DFT results

When an N atom (in C6H18N3Si; bonded to 2 C and Si; accepting an H bond from O) of the adsorbed product of the step O-H* + SiH(NMe2)3 → O-Si(NMe2)3* + H2 on α-cristobalite SiO2(101) with 4.9 Q³ silanols/nm² (at a coverage of 0.61/nm²) is calculated with r²SCAN+rVV10 (remark: the product may have lower forms), the shortest N–C bond length is 1.46 angstrom, the longest N-C bond distance is 1.47 angstrom, the length of the N–Si bond is 1.76 angstrom, the hydrogen-bond distance to the H of the donor O–H group is 1.67 angstrom and the z − z(top heavy atom of the adsorbate-free surface) is 1.7 angstrom.